[PBEsol on r2SCAN geometries] rearranged form of amorphous SiO2 with F, one impact of a neutral 15 eV Ar atom, incident along the normal, aimed at a point 0.1 Å from the highest atom, which is F, on a line that passes 0.10 Å from F 0.8 Å above the top and 1.02 Å from Si 0.4 Å below the top, slab at 0 K, at the moment of the greatest force on the projectile (remark: not checked against measurements; one trajectory, not a mean; a learned potential made the glass): P.E. w.r.t. the resting slab and a non-interacting projectile = 6.09 eV
[RPBE on r2SCAN geometries] bare Si(100), with buckled dimers (p(2×2)), one impact of a neutral 50 eV Kr atom, incident along the normal, on a line that passes 1.79 Å from Si at the top and 0.84 Å from Si 1.4 Å below the top, slab at 0 K, at the moment of the greatest force on the projectile (remark: not checked against measurements; one trajectory, not a mean): P.E. w.r.t. the resting slab and a non-interacting projectile = 13.17 eV
[PBEsol on r2SCAN geometries] pristine monoclinic HfO2(-111), one impact of a neutral 25 eV Br atom, 0 K slab, normal-incidence trajectory whose line lies 0.80 Å from O 1.2 Å under the top and 1.59 Å from Hf 1.2 Å under the top, taken at the projectile's force maximum (remark: not checked against measurements; one trajectory, not a mean): P.E. w.r.t. the resting slab and a non-interacting projectile = 9.91 eV
[RPBE on r2SCAN geometries] reconstructed clean β-Si3N4(0001), one impact of a neutral 5 eV O atom, 0 K slab, normal-incidence trajectory whose line lies 1.78 Å from N 0.8 Å under the top and 0.46 Å from Si 1.9 Å under the top, taken at the projectile's force maximum (remark: not checked against measurements; one trajectory, not a mean): P.E. w.r.t. the resting slab and a non-interacting projectile = 3.89 eV